Simulation summary

[PBEsol] Pt2AgGa2 (space group P4/mbm), (1 0 0)-oriented surface, thickness t = 3.7 Å: density of states N(E) averaged over approximately EF ± 0.2 eV = 0.465 states/eV per atom
[HSEsol] La3CuO6, film with its surfaces parallel to the (110) planes, thickness ≈ 10 Å, indices referred to the ordered cell, S substituted for the outermost O: ionization potential = 6.38 eV
[HSE06] ordered CdS0.2Se0.4Te0.4 (space group Cm), (0 1 0)-oriented surface, thickness t = 6.6 Å: average nearest-neighbor distance ⟨dNN⟩ = 2.608 Å, slab thickness between the outermost nuclei = 5.045 Å, minimum nearest-neighbour distance = 2.476 Å
[r2SCAN] SC16 GaAs, Si dopant on a Ga site (Si_Ga), substituted fraction x = 1/32: unit cell dimension a = 6.965 Å, mean distance between the dopant and its 4 nearest neighbours = 2.427 Å, ΔV_atom/V_atom = 0.142 %
[AM05] MoSi7C8 (space group P3m1), Ge dopant on a Si site (Ge_Si) (site 3 of 7), doped with 14.3% germanium: density of states N(E) averaged over approximately EF ± 0.4 eV = 0.121 states/eV per atom
[LDA] Ir7In (space group Fm-3m), neutral Ir antisite on the In site (Ir_In), 32-atom supercell, In-rich conditions (remark: doubtful): ΔEf = -0.17 eV
[PBEsol] Rh6CoPt2, (100) film, about 11 Å thick (on the ordered crystal's own axes), with Ru for the outermost Rh: work function = 4.81 eV
[PBEsol] AgSn2As3 (space group Cc), Ge dopant on an As site (Ge_As) (site 1 of 3), substituted fraction x = 1/18: ΔE_sub = 0.34 eV